{"compound": "In6Sn8S19", "space_group": "P1", "method": "HSE06 hybrid DFT", "calculated band gap [eV]": 0.96}
{"compound": "AgAs₂AuBa₂", "space_group": "P6̄m2", "method": "r2SCAN+rVV10", "volume [Å³ per atom]": 27.1}
{"compound": "CoN₄Ti₆", "space_group": "Cmcm", "method": "HSE06 hybrid DFT", "sizes of the largest moments within atomic spheres (Co) [μB]": 1.50, "sizes of the largest moments within atomic spheres (Ti) [μB]": 0.18}
{"compound": "CaAgGa2Al2", "space_group": "P-3m1", "method": "r2SCAN meta-GGA", "absorption of a small sphere in water (400 to 700 nm) [μm²/μm³]": 12, "absorption of a small sphere in water (700 to 1350 nm) [μm²/μm³]": 5.1}
{"compound": "GeNi₆Rh", "space_group": "C2/m", "method": "r2SCAN meta-GGA", "states at the Fermi level per eV per atom of its element (Ni 3d)": 1.13, "states at the Fermi level per eV per atom of its element (Rh 4d)": 0.87, "states at the Fermi level per eV per atom of its element (Ge 4s)": 0.057, "states at the Fermi level per eV per atom of its element (Ge 4p)": 0.25}
{"compound": "F₆IrY", "space_group": "R3̄", "method": "r2SCAN shifted to the HSE06 gap + spin-orbit coupling", "onset of direct absorption at 1 per μm [eV]": 4.38, "calculated onset above band gap [eV]": 0.23, "onset of direct absorption at 10 per μm [eV]": 6.83, "direct absorption at 589 nm [per μm]": 0.00, "efficiency of an ideal solar cell 0.5 μm thick by direct absorption [%]": 0.0}
{"compound": "CsHgRuCl6", "space_group": "P312", "method": "r2SCAN+rVV10", "electron effective mass [electron masses]": 5.50}
{"compound": "Mg₈Pd₂Sn", "space_group": "Imm2", "method": "r2SCAN meta-GGA", "permittivity at 633 nm (ε1)": -12, "permittivity at 633 nm (ε2)": 25}
{"compound": "Cs2HgSiCl6", "space_group": "Fm-3m", "method": "r2SCAN+rVV10", "electron effective mass [electron masses]": 0.46}
{"compound": "Zr2NiAs", "space_group": "Amm2", "method": "r2SCAN meta-GGA", "unscreened plasma energy of free electrons [eV]": 3.20, "least unscreened plasma energy over polarisations [eV]": 2.53, "lowest plasmon [eV]": 17.77, "sunlight absorbed by an opaque piece [%]": 48, "daylight through a 10 nm film [%]": 23, "width of hyperbolic range [eV]": 0.00}
{"compound": "CaGa₂O₆Si", "space_group": "C2/c", "method": "r2SCAN + spin-orbit coupling", "r2SCAN gap with the coupling [eV]": 3.77}
{"compound": "KSrAsO4·8H2O", "space_group": "I41md", "method": "r2SCAN meta-GGA", "volume [Å³ per atom]": 9.6}